- Pd8Sn (space group I4/mmm): vdW-DF-C09 cell volume per atom 15.1 Å^3/atom
- YPd7Si2 (space group I4/mmm), (100) surface, 4.0 Å film: HSE06 vacuum work function 4.19 eV
- (111) L12 Ir3Ti surface (space group Pm-3m), 6.6 Å thin film: PBEsol vacuum work function 5.19 eV
- Hf2PtSe3Te3, S_Se center (site 2 of 3) in a sheet, 1 out of 9: PBEsol substitution energy E_sub -0.33 eV